DFT results

- free-standing (110) film of 3 cation layers cut from zinc blende (F-43m) ZnO, indexed on a 4.5 × 4.5 × 4.5 Å cell, bare: r2SCAN+rVV10 (remark: not checked against measurements) surface stress along the 3.21 Å cell edge (tensile positive) -1.40 N/m, transverse surface stress (90° to the 3.21 Å cell axis, tensile > 0) 0.24 N/m, magnitude of the surface shear stress along the 3.21 Å cell edge 0.00 N/m